Simulation summary

When the dissociation of gas-phase C2F5Br on electron capture into neutral F and a loose fragment complex of overall formula CF2BrCF2⁻ (parent molecule: bromopentafluoroethane) is calculated with PBE0-D3(BJ)//ωB97X-D3(BJ) (remark: not checked against measurements), the minimum energy thermochemically required for the reaction at 0 K is 2.44 eV. We ran r2SCAN+rVV10 on HF adsorbed on Si0.5Ge0.5(100), with OH on each dimer's Si and H on its Ge, on alternate sides of the row (coverage 0.82 per nm², intact) (remark: one random arrangement of the alloy) and found that its E_def,surf is 0.05 eV, its deformation energy of the adsorbate is 0.05 eV, its ΔE_int of the deformed adsorbate and slab is -0.82 eV, its change in nonlocal dispersion energy on adsorption is -0.09 eV, its ΔE_ZPE on adsorption is 0.07 eV and its maximum harmonic frequency of the adsorbate is 3136 1/cm. When the band of the up-and-down vibration of H bonded to three Mo (mixed with the in-plane vibration of H bonded to three Mo; one mode per cell) at the reacting site before the step F* + H* → HF (earlier: HF dissociates at a bond to H) on clean Mo(110) (1.1 nm² surface cell) is calculated with r2SCAN+rVV10 (remark: such values missed their lab check in r2SCAN+rVV10), the harmonic frequency is 1164 1/cm and the ω_harm (D in place of H) is 823 1/cm. When titanium cluster (n = 4) on a bare ZrN(100) substrate (minimum-energy configuration found, non-reacted with the surface) is calculated with RPBE (remark: the same calculation in r2SCAN+rVV10 missed its lab check; its magnetic state differs between methods), the cluster binding energy per atom vs. separated adatoms on the surface (positive = bound) is 0.98 eV, the binding energy of one atom to the rest of the adsorbed cluster, relative to an isolated adatom (positive if bound) is 1.82 eV, the E_form per atom (vs. bulk metal) is 0.97 eV, the per-atom atomisation energy of the adsorbed cluster into gas-phase atoms, leaving the clean slab is 3.85 eV and the splitting energy into 2-atom + 2-atom adsorbed clusters is 1.66 eV.